{"compound": "CO/porous h-BN (one molecule, free-standing monolayer, one six-atom ring removed, one H on each of the 6 pore-edge atoms)", "method": "rev-vdW-DF2 on r2SCAN+rVV10 geometries", "remark": "r2SCAN+rVV10 missed its lab check on the few such cases measured; partly strain, at r2SCAN+rVV10's lattice constant", "energy of the penetration transition state with respect to the free gas [eV]": 1.26, "barrier to pass through the sheet from its deepest physisorption well [eV]": 1.37}
{"compound": "single H₂S molecule on a suspended graphene membrane with a nanopore left by one missing six-membered ring and 6 nitrogen atoms replacing the rim carbons", "method": "r2SCAN+rVV10", "remark": "r2SCAN+rVV10 missed its lab check on the few such cases measured; one such state, which may not be the lowest", "energy relative to the free gas (dissociated and chemisorbed) [eV]": -0.51}